## IGZO (R3m), As-on-In substitution (As(In)), ordered host, 1×10²⁰ defects per cm³ in charge state 0
PBEsol (partly with r2SCAN force constants) + T-matrix and Boltzmann transport results
remark: the same calculation in r2SCAN missed its lab check; the real, disordered material conducts heat much less well
average inverse relaxation time for phonon-defect scattering at 0.5 THz: 0.015 ns⁻¹
average inverse relaxation time for phonon-defect scattering at 1.5 THz: 9.5 ns⁻¹
average inverse relaxation time for phonon-defect scattering at 2 THz: 36 ns⁻¹

## amorphous In-Ga-Zn oxide (In:Ga:Zn = 1:2:1), In atom (bonded to 6 O at 2.03 to 2.46 Å), defect-free, quenched sample 7
r²SCAN results
remark: such values missed their lab check, which had only other elements; a learned potential made the glass
¹¹⁵In quadrupole coupling C_Q (eQV_zz/h): -246 MHz
electric field gradient asymmetry parameter: 0.83

## H3O⁺-mediated In–O bond hydrolysis in InF2(H2O)–OIn(OH)2(H2O) (In2O3 cluster model) in aqueous solution, explicit solvation by 3 extra waters, 1 molar etchant, hydrolytic mechanism
PBE0-D3(BJ)/SMD//B3LYP-D4 results
remark: this method missed its lab check; the metal has fewer neighbors than in many solids, so may react far more easily than its film; the metal may hold too few waters; ωB97M-V's barriers on metals are below measured ones; forms with a further bridge, which can be much lower, were left out
effective activation Gibbs energy at 25 °C (maximum rise above the lowest preceding minimum, reactants included): 41.8 kJ/mol

## hydroxylated (101) face of α-cristobalite SiO2 with 4.9 OH nm⁻² present as single silanols, band of the Si-O stretch of OH bonded to Si (mixed with the motion of the slab's own bonds; bend of OH bonded to Si; the higher in wavenumber of 2 such; 6 modes per cell) at the reacting site after the step O-SiMe3* + BCl3 → O-BCl2* + SiMe3Cl (earlier: SiMe3(NMe2) binds at O-H and loses NMe2 as HNMe2), cell area 1.6 nm²
rev-vdW-DF2 results
remark: the product may have lower forms
mean bond length ⟨r⟩ of the stretching bonds: 1.636 Å

## Cu diffusion along the Σ7 (21-30)[0001] symmetric tilt grain boundary in hcp Ru
GGA-PBEsol results
remark: the same calculation in r2SCAN missed its lab check
migration energy of the Cu–vacancy pair on Ru sites along [4-510]: 2.74 eV
Cu interstitial(cy) migration barrier along [0001]: 1.46 eV

## rutile stannic oxide (P42/mnm), Cr-on-Sn substitution (Cr(Sn)), charge +2, spin 1, about C2v symmetry, nucleus: Sn with 6 O at 2.02 to 2.24 Å, 3.58 Å from the atom with the most spin, mean of 2 alike
HSE results
Voronoi spin population of the atom: 0.001 electrons
Ns↑ − Ns↓ in the atom's PAW sphere: 0.001 electrons
Np↑ − Np↓ in the atom's PAW sphere: 0.001 electrons
atomic d spin population ρd (PAW sphere): -0.001 electrons

## antimony-doped R3m InGaZnO4 with a dopant concentration of 3.1×10²¹ cm⁻³ (25% of the zinc sites), crystal with Ga and Zn in separate layers, periodic array of neutral dopants, at the undoped r2SCAN lattice, a competing form, site symmetry m
r²SCAN results
remark: not checked against measurements
total-energy difference relative to the preferred form with 1 site symmetry: 0.16 eV
average first-shell distance around antimony: 2.133 Å
smallest interatomic separation between Sb and its nearest neighbors (NN): 2.072 Å
longest bond length around Sb: 2.159 Å
displacement of the Sb atom from its ideal lattice site: 0.32 Å

## InAlP2 (space group P-4m2) in which Be replaces 3.12% of the Al atoms (3.4×10²⁰ cm⁻³), neutral dopants arranged periodically in an ordered alloy, fixed undoped r2SCAN cell, without spin-orbit interaction
r²SCAN results
remark: not checked against measurements
VBM position above EF in the charged, jellium-compensated undoped cell with the same hole count: 0.151 eV

## CO⁺ + LaCl3 + 2e⁻ fragmentation channel of gas-phase LaCl3(CO) under electron impact
ωB97M-V//ωB97X-D3(BJ) results
remark: not checked against measurements
thermochemical threshold at 0 K: 14.68 eV

## ZrO2(-111) (monoclinic, fluorinated, 18.0 F/nm²), recoil ejection of ZrF from the surface, 17.5 eV recoil along the outward surface normal applied to ZrF as a unit, bridging ligands included, 3 Zr-O, 3 Zr-F and 1 F-Zr surface bonds, Zr 2.30 Å beneath the topmost atom, 1.33 nm² supercell, T = 0 K, single MD trajectory, fragment taken as the kicked atoms with any ligands carried along, less any that detached
r2SCAN molecular dynamics results
remark: may be off, as the trajectory didn't conserve energy well
normal kinetic energy of the departing fragment at 9.58 fs: 15.61 eV
normal kinetic energy of the departing fragment at 20.17 fs: 12.94 eV
normal kinetic energy of the departing fragment at 31.73 fs: 10.61 eV
normal kinetic energy of the departing fragment at 43.32 fs: 8.57 eV
normal kinetic energy of the departing fragment at 56.1 fs: 6.49 eV
normal kinetic energy of the departing fragment at 73.77 fs: 3.91 eV

## rock-salt titanium mononitride, vacancy-assisted diffusion of substitutional Mn on Ti sites, path: the lowest for long-range travel
GGA-PBEsol results
remark: a rival form or path lies close; not checked against measurements
ΔVm (> 0 if the migration barrier rises under compression): 7.3 Å^3
biaxial strain sensitivity of the activation energy for migration, (001) plane, tension positive, signed minimum over orientations: -246 meV/%
dE_m/dε for in-plane biaxial strain, (001) plane (ε > 0 in tension, max. over orientations): -164 meV/%
minimum strain derivative of the migration barrier over orientations, uniaxial stress along [100] (tensile strain positive): -137 meV/%
(∂Em/∂ε)_max over orientations, uniaxial stress along [100], tension positive: -68 meV/%

## amorphous In-Ga-Zn oxide (In:Ga:Zn = 1:1:2), O atom (bonded to 1 In and 2 Zn; 3.53 Å from the defect) at an O vacancy (charge 0; the missing O was bonded to 2 In, 1 Ga and 1 Zn; nearest metals Ga at 1.6 Å, In at 1.9 Å, Zn at 2.3 Å, In at 2.7 Å and Ga at 3.0 Å)
r²SCAN results
remark: such values missed their lab check; a learned potential made the glass; includes a lasting rearrangement of the glass
C_Q(¹⁷O): 4.33 MHz
electric field gradient asymmetry parameter: 0.34

## surface-bound AlH2(CH3) on aluminum-terminated Ni2Al3(10-11)
r2SCAN+rVV10//rev-vdW-DF2 results
remark: the same calculation in rev-vdW-DF2 missed its lab check
E_ads (negative if bound): -2.61 eV
formation energy relative to Al(s), CH4(g) and H2(g): -0.86 eV

## near-interface V_O–N complex for SiO2 on polar-face 4H-SiC, 0.9 Å deep in amorphous SiO2 measured from interface 1, SiO2 on the (0001) Si face of 4H-SiC
HSE results
remark: one site in one model; this method missed its lab check
0/-1 CTL referenced to the 4H-SiC VBM: 1.10 eV

## am-Ga2O3, O atom (bonded to 3 Ga at 1.82 to 2.09 Å) (the lower in coupling of 2 such), pristine, quenched model 6
r²SCAN results
remark: such values missed their lab check; a learned potential made the glass
C_Q(¹⁷O): 4.41 MHz
electric field gradient asymmetry parameter: 0.52

## lone Cl ad-atom on Au(111)
transition-state theory on PBEsol with r2SCAN+rVV10's prefactor results
remark: the same calculation in r2SCAN+rVV10 missed its lab check on barriers; only a scale, as the barrier is under 3 kT
rate constant k_hop(25 °C) per path, easiest direction: 2.3e+11 s⁻¹
rate constant k_hop(100 °C) per path, easiest direction: 3.5e+11 s⁻¹
rate constant k_hop(250 °C) per path, easiest direction: 5.8e+11 s⁻¹
rate constant k_hop(400 °C) per path, easiest direction: 7.6e+11 s⁻¹

## wurtzite aluminium nitride (P63mc), Au in an interstitial position (Au(i)), +1 charge state, excluding phonon scattering by free carriers, isotropic average
HSE06 (partly with r2SCAN force constants) + T-matrix and Boltzmann transport results
remark: the same calculation in r2SCAN missed its lab check on dopants that give free carriers; the defect's scattering is probably a little low; rough, as it's largely extrapolated to long waves; rough, as an atom is too loosely held to be harmonic
κ_lat(300 K) at a defect concentration of 1×10²¹ cm⁻³: 17.9 W m-1 K-1

## inward hopping of F atoms at the CoSi(100) surface with Co/Si termination, adsorbed fluorine at 5.1 atoms per nm² (4 per cell), only the most loosely bound atom leaving the adlayer, from its most favorable surface site to its most favorable site at most 2.15 Å below the surface
rev-vdW-DF2 + harmonic transition-state theory results
remark: not checked against measurements; the saddle leads to a state with another adatom moved
base-10 logarithm of the rate constant in s⁻¹ at 200 °C: -36.1
base-10 logarithm of the rate constant in s⁻¹ at 300 °C: -27.7
base-10 logarithm of the rate constant in s⁻¹ at 400 °C: -21.8

## diamond(001)-2x1, H-covered except at the site, reaction H2O(g) → OH* + H* (dissociative adsorption) at the two atoms of one dimer (bare C and bare C), 1.01 nm² surface cell
RPBE//r2SCAN+rVV10 results
remark: not checked against measurements
E_ads before reaction (negative = bound): -0.09 eV
reaction energy relative to the separated reactants: -2.28 eV

## hexagonal lanthanum(III) oxide, F–Al complex (F(O)–Al(La)), net charge 0, electron spin 1/2, host O site with 6 bonds to La averaging 2.73 Å, symmetry close to C1
PBEsol on HSE06 geometries results
remark: the cell is far too small for this state
total spin-up minus spin-down population of the Al atoms: 0.00 electrons
total spin-up minus spin-down population of the F atoms: 0.00 electrons
total spin-up minus spin-down population of the La atoms: 0.58 electrons
total spin-up minus spin-down population of the O atoms: 0.42 electrons

## otherwise hydrogen-covered germanium (001)-(2×1) surface, reaction CH3* + H* → CH4(g) (recombinative desorption) at facing atoms of two dimer rows (Ge-CH3 and Sn-H), 2.56 nm² surface cell
rev-vdW-DF2//r2SCAN+rVV10 results
remark: r2SCAN+rVV10 missed its lab check on barriers
activation energy: 1.76 eV
reverse reaction barrier relative to the adsorbed product state: 1.06 eV

## ordered Mg0.5Zn0.5Se (P-4m2), Bi-on-Se substitution (Bi(Se)), chemically ordered alloy
DD-RSH-CAM results
remark: this method missed its lab check on levels
emission FWHM at room temperature for hole capture in charge state -1: 0.40 eV

## amorphous Si2N2O with 1.7 NH2, 3.4 OH and 3.4 NH per nm², etch step (*N)(*O)2SiF + HF(g) + H2O(g) → (*N)(*O)SiF2 + *OH + H2O(g) (HF breaking the Si-O back bond, with H2O as the proton's relay), at the Si that starts bonded to F at 1.59, O at 1.62, O at 1.62 and N at 1.70 Å, whose 1.62 Å bond breaks, 1.18 nm² cell
r2SCAN+rVV10 results
remark: this method missed its lab check on barriers; a higher saddle may lie on the way; a lower path may exist; its edge-sharing tetrahedra may be unusually reactive; one patch of a glass that a learned potential made; one site of one small amorphous model; the surface is metastable, as it has a lower form
Ea (from the adsorbed state): 2.16 eV
barrier height relative to the separated reactants: 0.60 eV
activation energy of the reverse reaction starting from the adsorbed products: 1.47 eV

## HfZrO4 (Pc), interstitial N, net spin 0 μB at charge +1 and 1 μB at charge 0
DD-r2SCAN results
remark: a lower electronic state was found; one vibration describes it poorly; from an extrapolated curve; such values missed their lab check
Huang–Rhys S of the final charge state 0 after a vertical transition at the geometry of charge state +1: 120

## h-boron nitride (P63/mmc), vacancy–C complex (V(B)–C(B)), at the measured lattice, charge -1, spin 1/2, about Cs symmetry, nucleus: N with 2 B at 1.39 Å, with the most spin
HSE results
¹⁴N isotropic hyperfine coupling constant: 106 MHz
¹⁴N anisotropic hyperfine constant b (A∥ = a + 2b): 22.7 MHz
quadrupolar coupling constant CQ for nitrogen-14: -0.81 MHz
asymmetry parameter η: 0.49
Voronoi spin population of the atom: 0.458 electrons
Ns↑ − Ns↓ in the atom's PAW sphere: 0.041 electrons

## F transfer from adsorbed SiFN(CH3)2 to the Si/Ti-terminated C54-TiSi2(131) surface (unit cell with a < b < c) to give SiN(CH3)2* and F*
RPBE//rev-vdW-DF2 results
remark: not checked against measurements
reaction energy relative to isolated adsorbed species, without coadsorbate interactions: -0.63 eV

## clean Ge(111)-(2×2) with adatoms, reaction In(CH3)3(g) → In(CH3)2* + CH3* (dissociative adsorption; In(CH3)2 goes to the Ge rest atom and CH3 to the Ge adatom) at an adatom and the nearest rest atom (bare Ge and bare Ge), 1.66 nm² surface cell
transition-state theory on HSE06-D3(BJ)//r2SCAN+rVV10 results
remark: r2SCAN+rVV10 missed its lab check on barriers
base-10 logarithm of the rate constant (s⁻¹) at 300 °C, with the adsorbed state as the initial state: 11.1
base-10 logarithm of the rate constant (s⁻¹) at 400 °C, with the adsorbed state as the initial state: 11.3
base-10 logarithm of the rate constant (s⁻¹) at 500 °C, with the adsorbed state as the initial state: 11.5

## gaseous SiMe2(SiMe3), name: dimethyl(trimethylsilyl)silicon
binary-encounter-Bethe (BEB) theory on Hartree-Fock orbitals with an ωB97M-V threshold results
remark: this method missed its lab check
peak value of the total electron ionisation cross-section Q_ion: 21.7 Å²

## gas-phase conversion of Ta(OH)3I2 to Ta(OH)4I via protonolysis by H2O with release of HI
transition-state theory with Eckart tunneling on CCSD(T)//ωB97X-D3(BJ) results
remark: the same calculation in ωB97M-V missed its lab check on rates; overstated, as the saddle lies below the reactants; its basis overbinds saddles with such heavy atoms, so the barrier is probably too low
log10 of the high-pressure-limit rate constant (cm³ molecule⁻¹ s⁻¹) at 100 °C: -12.4
log10 of the high-pressure-limit rate constant (cm³ molecule⁻¹ s⁻¹) at 200 °C: -12.8
log10 of the high-pressure-limit rate constant (cm³ molecule⁻¹ s⁻¹) at 300 °C: -13.1
log10 of the high-pressure-limit rate constant (cm³ molecule⁻¹ s⁻¹) at 400 °C: -13.2

## perovskite-phase BaZrO3 with Hf occupying 4 of the Zr sites in 8 formula units, one quasirandom cell at its zero-stress lattice parameters, P2/m space group, pseudocubic axes ordered a ≤ b ≤ c
GGA-PBEsol results
remark: the same calculation in PBEsol on the r2SCAN+rVV10 structure missed its lab check; its symmetry isn't settled
ε∞,aa: 4.83
ε^∞_bb: 4.83
optical permittivity ε∞ along c: 4.86

## zincite (zinc(II) oxide), N-on-O substitution (N(O)), 300 K, defect conc. 1E20/cm3, q = +1, 2 unpaired e⁻, relaxation-time approx., excl. free-carrier scattering
HSE06 (partly with r2SCAN force constants) + T-matrix and Boltzmann transport results
remark: the same calculation in r2SCAN missed its lab check on dopants that give free carriers; the defect's scattering is probably a little low; leaves out scattering by the defect's spin or reorientation; from a small supercell, whose images affect the defect strongly
phonon frequency at 50% cumulative lattice thermal conductivity: 2.6 THz
cutoff phonon mean free path for 50% accumulation of κ_lat: 30 nm

## a single W adatom on Cu(111) with Mo in a quarter of its top layer
r2SCAN+rVV10 results
remark: this method missed its lab check on metal adatoms; the adatom is metastable, as it's lower once it enters or rearranges the surface; the adatom is partly embedded, or the surface buckles under it; the added element's arrangement is assumed
energy change on adsorbing an isolated atom on the surface (negative if bound): -4.867 eV